First-principles data

Within TASK, SrGaSi (P-6m2, #187) is found to have a N(E) within ~0.4 eV of EF of 0.277 states/eV per atom.
Within TM, a neutral Ti vacancy (site 2 of 2) in TiMoSeTe3 (P3m1) (36-atom cell) is found to have a N(E) within ~0.4 eV of EF of 0.459 states/eV per atom.
Within vdW-DF-C09, a Hg atom occupying an In lattice site (site 3 of 4) in PtIn5 (C2/m, #12) (1/20 substitution) is found to have a N(E) within ~0.4 eV of EF of 0.279 states/eV per atom.
Within HSE06 hybrid DFT, a neutral vacant Ge site in Ti5Ge3O (P63/mcm, #193) (36-atom supercell) (remark: doubtful: the average over energy may be far from the value at the Fermi level itself, and can even change the other way) is found to have a N(E) within ~0.4 eV of EF of 0.437 states/eV per atom.
A neutral vacant In site in MgZr4InC2 (P-6m2, #187) (32-atom supercell) was studied in HSE06 hybrid DFT, where its N(E) within ~0.4 eV of EF equals 0.443 states/eV per atom.
Within r²SCAN+rVV10, a Ni atom occupying an Al lattice site in YPd2Al3 (P6/mmm, #191) (1/18 substitution) is found to have a N(E) within ~0.4 eV of EF of 0.434 states/eV per atom.
La2Co2Si (R-3m, #166) was studied in r2SCAN meta-GGA, where its N(E) within ~0.4 eV of EF equals 0.967 states/eV per atom.
A neutral vacant Sc site (14-fold site) in Sc4O (Pm-3m, #221) (35-atom supercell) was studied in r2SCAN meta-GGA, where its N(E) within ~0.4 eV of EF equals 1.268 states/eV per atom.
Within r²SCAN+D3(BJ), a Br atom occupying a S lattice site (site 6 of 7) in NbW3S7Se (P3m1, #156) (1/21 substitution) is found to have a N(E) within ~0.4 eV of EF of 0.286 states/eV per atom.
Within r2SCAN meta-GGA, AgRh3Ni3Pt2 (Cm, #8) is found to have a N(E) within ~0.4 eV of EF of 0.997 states/eV per atom, an electron spin polarization in an energy window around EF of -42.67 %, a highest spin magnetic moment among all atomic sites of 1.104 μB and an enthalpy of mixing ΔH_mix from the Fmm2 end members AgRh3Pt5 and AgRh3Ni5 of -33.60 meV/atom.
Within HISS, a Bi atom occupying a Sb lattice site in Sc4CSb2 (I4/mmm, #139) (1/10 substitution) is found to have a N(E) within ~0.4 eV of EF of 0.633 states/eV per atom.
Within DFT-LDA, A15 V3Pd is found to have a N(E) within ~0.4 eV of EF of 1.310 states/eV per atom.